Simulation summary

Compound & Space group & Functional & Heat of formation [eV atom⁻¹] \\
\hline
Zr3NbAs4 & Pm-3m, #221 & r²SCAN & -1.03 \\